When AuCuGaInTe<sub>4</sub> (I-4) is calculated with r²SCAN, the density is 6.577 g/cm³, the mean distance to the nearest neighbour is 2.637 Å, the lattice constant a is 6.248 Å, the lattice constant c is 12.36 Å and the mean distance from the Au site to its 4 nearest neighbours is 2.741 Å.
When ordered Sn<sub>0.1</sub>Ge<sub>0.9</sub> (Cm) is calculated with GFN1-xTB (tight binding), the density of states within about 0.2 eV of the Fermi level is 0.025 states/eV per atom.